Calculated properties

Task: estimate the PBEsol result for ReW3O12 (rhenium tungsten oxide) (Im-3m, No. 229).
Answer: lowest q = 0 optical phonon frequency ν_opt (minus sign if imaginary) -61.01 cm-1

Q: What does PET-MAD-S 1.6 (machine-learned potential) give for LaAg2Pb2 (I4/mmm)?
A: The lowest q = 0 optical phonon frequency ν_opt (minus sign if imaginary) is -26.25 cm-1.